Q: What does rev-vdW-DF2 give for one Ga atom on free-standing monolayer 1H-TaS2 with O in place of one S of the upper face (where it lands from above)?
A: The electrons lost by Ga according to Bader charge analysis is 0.72 e, the Hirshfeld spin moment of Ga is 0.00 Bohr magnetons, the total magnetic moment is 0.0 Bohr magnetons, the r_min(Ga–O) is 2.17 Å and the r_min(Ga–Ta) is 3.31 Å.

Task: estimate the DFT-r2SCAN result for Si on Ga's site next to Zn on Ga's site in wurtzite GaN (space group P63mc) (charge 0).
Answer: QTAIM charge of a single Ga atom 3.6 Å away from the defect centre 1.62 e and q_Bader(Ga) averaged over 3 atoms 4.2 Å from the defect center 1.61 e

Q: What does DFT-r2SCAN give for interstitial Ir (Ir(i)) in zinc-blende gallium arsenide (charge -1)?
A: The QTAIM charge of a single Ga atom 0.5 Å away from the defect centre is 0.74 e, the QTAIM charge of a single As atom 2.5 Å away from the defect centre is -0.66 e, the q_Bader(As) averaged over 2 atoms 2.6 Å from the defect center is -0.66 e, the q_Bader(Ga) averaged over 2 atoms 3.0 Å from the defect center is 0.66 e, the QTAIM charge of a single Ga atom 3.1 Å away from the defect centre is 0.67 e and the 2-atom average QTAIM charge for the lower-valued of 2 kinds of As site 3.6 Å from the defect centre is -0.61 e.

Task: estimate the DFT-r2SCAN result for Li substituting for Ga next to a missing O atom (Li(Ga)–V(O)) in monoclinic gallium oxide (charge -2, on the O site with 3 Ga at 1.84 to 1.94 Å and the Ga site with 6 O at 1.94 to 2.07 Å) (remark: the vacancy's electrons may be shared out unevenly).
Answer: QTAIM charge of a single Ga atom 3.2 Å away from the defect centre 1.89 e, q_Bader(O) averaged over 2 atoms 3.7 Å from the defect center -1.30 e and QTAIM charge of a single Ga atom 3.7 Å away from the defect centre 2.00 e

Q: What does DFT-r2SCAN give for Ga migration by the interstitial mechanism in NbC (space group Fm-3m)?
A: The QTAIM (Bader) net atomic charge of Ga at the saddle point is 0.73 e, the magnetic moment of Ga at the transition state is 0 Bohr magnetons, the transition-state relaxation volume is 21.5 Å³, the closest Ga-C contact in the saddle-point configuration is 1.83 Å and the closest Ga-Nb contact in the saddle-point configuration is 2.24 Å.

Q: What does r2SCAN on r2SCAN+rVV10 geometries give for a Ga atom (in C4H10Ga; bonded to 2 C, and to 2 Ge of the surface) of reacted GaEt3 (split into C4H10Ga (on Ge) and C2H5 (on Ge)) on p(2×2) asymmetric-dimer reconstruction of clean Ge(100) (coverage 0.78 per nm²) (remark: other products may be lower)?
A: The Bader effective charge of gallium in the ground state is 0.97 e, the final-state Bader charge of Ga, including the core-hole charge is 0.96 e and the change in adsorbate Bader electron population from the ground state to the core-hole state (overestimates electron transfer) is 0.70.

Q: What does DFT-r2SCAN give for Ga on Si's site in Ti3SiC2 (space group P63/mmc)?
A: The QTAIM atomic charge q(Ga) is -0.77 e, the μ(Ga) is 0 Bohr magnetons, the trace of the relaxation volume tensor is 2.8 Å³, the shortest gallium-titanium distance is 2.72 Å and the shortest gallium-silicon distance is 3.03 Å.

Q: What does DFT-r2SCAN give for Ga migration by the interstitial mechanism in MoP (space group P-6m2)?
A: The QTAIM (Bader) net atomic charge of Ga at the saddle point is 0.15 e, the magnetic moment of Ga at the transition state is 0 Bohr magnetons, the transition-state relaxation volume is 17.3 Å³, the closest Ga-P contact in the saddle-point configuration is 2.27 Å and the closest Ga-Mo contact in the saddle-point configuration is 2.44 Å.

Task: estimate the DFT-r2SCAN result for a missing P atom next to interstitial H (V(P)–H(i)) in cubic gallium phosphide (charge +2, atom: Ga with 1 H at 1.63 Å and 3 P at 2.36 Å, 1.6 Å from the defect).
Answer: ground-state partial charge on gallium from Bader analysis 0.83 e and Δq_Bader(Ga) relative to the pristine bulk 0.03 e

Q: What does DFT-r2SCAN give for an extra Ga atom in amorphous Ti38B25N37 (relaxed from the largest voids, mean over sites) (remark: a learned potential made the glass)?
A: The net Bader charge on Ga at the saddle point of the lowest-barrier jump is 0.24 e, the Bader atomic volume of Ga at the saddle point of the lowest-barrier jump is 16.0 Å³, the magnetic moment of Ga at the saddle point of the jump with the lowest migration barrier is 0 Bohr magnetons and the minimum Ga–neighbour separation at the saddle point of the most facile hop is 2.03 Å.